DFT results

trigonal La3LuSc2O9 in P3m1, No. 156, -3% biaxial strain in (0001), no Poisson relaxation by MS0 → effective mass of electrons 1.75 m_0
orthorhombic ordered Li4Sn0.5Ge0.5O4 in Amm2, No. 38 by r²SCAN → effective mass of electrons 0.61 m_0
trigonal Sc2H2FBr3 in P3m1, No. 156 by rev-vdW-DF2 → effective mass of electrons 3.13 m_0
KMnCl3 in Pm-3m, -3% biaxial strain in the (111) plane by GGA-PBEsol (remark: doubtful) → effective mass of electrons 2.40 m_0
B6NP4As in P3m1, at 10 GPa by GGA-PBEsol (remark: doubtful: the gap is so narrow that the bands may be inverted) → effective mass of electrons 0.30 m_0
Sn2BiScSe2S3 in Cm by GLLB-SC → effective mass of electrons 0.25 m_0
monoclinic ZnNbVO6 in Cm, No. 8 by r²SCAN (remark: doubtful) → effective mass of electrons 2.44 m_0
monoclinic Cs2PbCl4 in C2/m, No. 12 by WC (remark: doubtful) → effective mass of electrons 0.79 m_0
monoclinic Zn2Cd4Se3Te3 in Cm, No. 8 by optB88-vdW → effective mass of electrons 0.06 m_0
rhombohedral Na4BaAs2 in R-3m, No. 166, ε_biax = +2% in the (10-10) plane by HLE16 → effective mass of electrons 0.18 m_0
fcc Ar by rVV10 → effective mass of electrons 0.54 m_0; vs experiment: electron mass 0.45 m_e (solid, from Wannier series of CH3I impurity, impurity exciton spectra)
triclinic In4Ta2O11 in P-1, No. 2 by GGA-PBEsol → effective mass of electrons 0.33 m_0
InGa7Se7S in P3m1, +1% biaxial strain in the (0001) plane by r²SCAN+D3(BJ) → effective mass of electrons 0.15 m_0
trigonal ordered In0.25Al0.75Sb0.25As0.75 in P3m1, No. 156, ε_biax = +1% in the (0001) plane by r²SCAN → effective mass of electrons 0.12 m_0
C4H6N4O3Se2 in P-1, at 2 GPa by r²SCAN+D3(BJ) → effective mass of electrons 2.17 m_0
orthorhombic Li2HgSiS2Se2 in Fmm2, No. 42 by r²SCAN → effective mass of electrons 0.22 m_0